First-principles data

Compound & System & Method & Remark & Result \\
\hline
reaction SiClCH3* → CH3* + SiCl* on Si/Ti-terminated C54-TiSi2(131) (axes a < b < c) & - & optB88-vdW//rev-vdW-DF2 & the same calculation in rev-vdW-DF2 missed its lab check & transition-state energy relative to the adsorbed reactant 1.36 eV \\
hexafluorobutadiene adsorbed on bare bixbyite Y2O3(111) & coverage 0.52 per nm², reacted: split into 2 × F (on Y) and C4F4 (on O and Y), 2 C-F bonds opened & HSE06-D3//r2SCAN+rVV10 & not checked against measurements; other products may be lower & energy change on reactive adsorption of the gas-phase molecule (negative if exothermic) -6.37 eV \\
clean Si(001)-2×1 & band of the symmetric Si-Cl stretch of Cl bonded to Si (one mode per cell) at the reacting site after the step SiH2Cl2(g) → SiHCl2* + H* (at the two atoms of one dimer (bare Si and bare C)), 2.4 nm² cell & GGA-PBEsol & not checked against measurements; the product may have lower forms & IR band intensity per simulation cell (electric field along the surface normal) 14 km/mol \\
WSSe bilayer sliding from AbA BcB to AbA CaC stacking, lower layer S-W-Se and upper layer Se-W-S from the bottom & at 4 GPa vertical pressure, sites listed from the bottom up, capitals for anions & rev-vdW-DF2 & not checked against measurements & lattice const. (fixed to the 1L value) 3.234 Å; change in electrostatic potential difference across the slab (vacuum above minus vacuum below) 160.1 mV; switchable 2D polarization (half the absolute change in out-of-plane dipole moment per unit area) 0.709 pC/m; 2D elastic stiffness c$_{11}$ (single layer) 137.3 N/m; 2D elastic stiffness c$_{12}$ (single layer) 26.4 N/m \\